{"formula": "Na3 Pa1 Te4", "sg": "I-43m", "xc": "r2SCAN+rVV10", "magnetic moment [Bohr magnetons per atom]": 0.0}
{"formula": "ScMgZr", "sg": "P4mm", "xc": "r2SCAN", "magnetic moment [Bohr magnetons per atom]": 0.0}